First-principles data

According to r2SCAN+rVV10, an orthorhombic (Pca2_1) Hf₀.₅Zr₀.₅O₂(001) ferroelectric capacitor with W(110) electrodes at zero bias (8 cation planes thick, ordered alloy, bcc W strained to fit the film, abrupt single-domain model, polarization counted from cubic fluorite, with Pt in place of the metal of the electrode's first plane at its top interface, polarized away from the top interface, at the interface that the polarization points toward) (remark: not checked against measurements; an electrode reconstructed) has an area-normalised count of contacts from film hafnium to electrode tungsten of 13.9 per nm², a shortest Hf(film)–W(electrode) distance of 2.87 Å and an average Hf(film)–W(electrode) bond length of 3.26 Å.